crystal; symmetry; method; result
La₆GeAs₂S₃; C2/m, No. 12; r2SCAN+rVV10; "NN La–Ge separation 3.01 Å; NN La–S separation 3.01 Å; NN La–As separation 3.02 Å"
SrCa₂Ga₂; P4/mbm, No. 127; r2SCAN meta-GGA; "d_NN(Ga–Ga) 2.61 Å; NN Ca–Ga separation 3.24 Å; NN Sr–Ga separation 3.38 Å"
Pd₆CuIn₃; P2₁/m, No. 11; r2SCAN meta-GGA; "NN Pd–Cu separation 2.62 Å; NN Pd–In separation 2.64 Å"
Na₂PbCeSe₄; P2/m, No. 10; r2SCAN+rVV10; "NN Ce–Se separation 2.82 Å; NN Na–Se separation 2.96 Å; NN Pb–Se separation 3.02 Å"
Ag₃I₂Br₂; P1̄, No. 2; r2SCAN+rVV10; "NN Ag–Br separation 2.74 Å; NN Ag–I separation 2.82 Å"
Ag₃Zn₄Al₄; P1̄, No. 2; r2SCAN meta-GGA; "NN Zn–Al separation 2.66 Å; d_NN(Zn–Zn) 2.69 Å; NN Ag–Al separation 2.70 Å; NN Ag–Zn separation 2.72 Å"
Hf₃Ti₂Sn₃; P6₃/mcm, No. 193; r2SCAN meta-GGA; "d_NN(Ti–Ti) 2.77 Å; NN Ti–Sn separation 2.87 Å; NN Hf–Sn separation 2.88 Å"
La4Pd3Sn; Pmm2; r2SCAN meta-GGA; "d_NN(Pd–Pd) 2.96 Å; NN La–Pd separation 2.99 Å; NN Pd–Sn separation 2.99 Å"
Pd₄AuBi₂; C2/m, No. 12; r2SCAN meta-GGA; "NN Pd–Au separation 2.83 Å; NN Pd–Bi separation 2.84 Å"
La₃Fe₂Al₃; C2/m, No. 12; r2SCAN meta-GGA; "NN Fe–Al separation 2.49 Å; d_NN(Fe–Fe) 2.49 Å; NN La–Fe separation 2.75 Å; NN La–Al separation 3.21 Å"
CaLaPd₂; Pmc2₁, No. 26; r2SCAN meta-GGA; "d_NN(Pd–Pd) 2.86 Å; NN La–Pd separation 3.02 Å; NN Ca–Pd separation 3.05 Å"
CaCu₂Al₃; P6/mmm, No. 191; r2SCAN meta-GGA; "NN Cu–Al separation 2.55 Å; NN Ca–Cu separation 3.11 Å"
Y3RhSi3; Pnma; r2SCAN meta-GGA; "NN Rh–Si separation 2.48 Å; d_NN(Si–Si) 2.52 Å; NN Y–Si separation 2.84 Å"
CuAu-type NaBi; -; r2SCAN+rVV10; "d_NN(Bi–Bi) 3.39 Å; d_NN(Na–Na) 3.39 Å"
C₁₇H₁₅BrO₂; P2₁, No. 4; r2SCAN+rVV10; "NN C–H separation 1.08 Å; NN C–O separation 1.23 Å; d_NN(C–C) 1.35 Å; NN C–Br separation 1.90 Å"
Rb₃NaPb₂F₉; P3̄m1, No. 164; r2SCAN meta-GGA; "NN Na–F separation 2.26 Å; NN Pb–F separation 2.26 Å; NN Rb–F separation 3.04 Å"
Pd₅ZnSe; P4/mmm, No. 123; r2SCAN meta-GGA; "NN Pd–Se separation 2.55 Å; d_NN(Pd–Pd) 2.74 Å; NN Pd–Zn separation 2.74 Å"
Ti₄VZn; C2/m, No. 12; r2SCAN meta-GGA; "NN Ti–V separation 2.73 Å; NN Ti–Zn separation 2.76 Å"
Cr(SO₄)₂Cl; C2/m, No. 12; r2SCAN+U+rVV10; "NN S–O separation 1.43 Å; NN Cr–O separation 1.92 Å; NN Cl–O separation 2.87 Å"
NaPtI4; C2/m; r2SCAN+rVV10; "NN Pt–I separation 2.67 Å; NN Na–I separation 3.14 Å"
Nb6FeAs2; P-62m; r2SCAN meta-GGA; "NN Nb–Fe separation 2.46 Å; NN Nb–As separation 2.71 Å"
K₃Y₂CrSe₆; C2/m, No. 12; r2SCAN+rVV10; "NN Cr–Se separation 2.64 Å; NN Y–Se separation 2.86 Å; NN K–Se separation 3.20 Å"
Ba₂SrNpO₆; P2₁/c, No. 14; r2SCAN+U; "NN Np–O separation 2.07 Å; NN Sr–O separation 2.46 Å; NN Ba–O separation 2.67 Å"
RhIrO4; I41md; r2SCAN meta-GGA; "NN Ir–O separation 1.94 Å; NN Rh–O separation 1.96 Å"